Computed values

Compound & Theory & Remark & BDE(0 K) [eV] \\
\hline
gas-phase dissociation GeCpCl3 → GeCl3 + Cp & ωB97M-V//ωB97X-D3(BJ) & not checked against measurements & 2.54 \\
gas-phase dissociation GeH2MeCl → GeHMeCl + H & ωB97M-V//ωB97X-D3(BJ) & not checked against measurements & 3.49 \\
gas-phase dissociation AlCl3(NHMe2) → AlCl3 + HNMe2 & r²SCAN-D4//ωB97X-D3(BJ) & not checked against measurements & 1.85 \\
reaction AlH$_{3}$(AsH$_{3}$)(g) → AlH$_{3}$(g) + AsH$_{3}$(g) & B2GP-PLYP-D3(BJ)//ωB97X-D3(BJ) & not checked against measurements & 0.47 \\
the gas-phase dissociation WCl5(NHMe2) → WCl5 + HNMe2 & r²SCAN-D4//ωB97X-D3(BJ) & not checked against measurements & 1.29 \\
reaction Hf(SH)$_{2}$(g) → Hf(SH)(g) + SH(g) & CCSD(T)//ωB97X-D3(BJ) & not checked against measurements & 4.11 \\
the gas-phase dissociation MoO2H2 → MoO2H + H & ωB97M-V//ωB97X-D3(BJ) & not checked against measurements & 2.98 \\
reaction ZrF(OH)$_{3}$(g) → ZrF(OH)$_{2}$(g) + OH(g) & B2GP-PLYP-D3(BJ)//ωB97X-D3(BJ) & not checked against measurements & 5.45 \\